Computed values

r2SCAN run on Cd₄HgS₃Se₂ (Cm, no. 8), copper at the cadmium position (Cu_Cd) (next to 4 Se), 1/12 substitution finished: ΔE_sub = 1.55 eV
r2SCAN+rVV10 run on InNbO4 (P2/c), Pb substituting for Nb, 1 in 4 (remark: doubtful: it includes the strain energy of another functional's geometry) finished: ΔE_sub = 9.24 eV
PET-OMAD-S (machine-learned potential) run on In3Te4 (R-3m), Mg substituting for In (site 2 of 2), 1 in 12 (remark: doubtful: it includes the strain energy of another functional's geometry) finished: ΔE_sub = -0.66 eV
r2SCAN run on M-type LuTaO4 (C2/c), P substituting for O (3-fold site), 1 in 16 finished: ΔE_sub = 7.94 eV
PBEsol run on GaAl₇As₈ (Amm2, no. 38), silicon at the aluminum position (Si_Al) (site 4 of 4), 1/21 substitution (remark: doubtful) finished: ΔE_sub = 1.57 eV
PET-OMat-S (machine-learned potential) run on Cs₂MoBr₆ (Fm-3m, no. 225), aluminum at the molybdenum position (Al_Mo), 1/4 substitution finished: ΔE_sub = -1.67 eV
PET-OMat-S (machine-learned potential) run on In₇As₂Sb₅ (P1, no. 1), gallium at the indium position (Ga_In) (site 1 of 7), 1/14 substitution finished: ΔE_sub = -0.06 eV
PBEsol run on Ti₆O (C2/m, no. 12), boron at the oxygen position (B_O), 1/4 substitution finished: ΔE_sub = 5.88 eV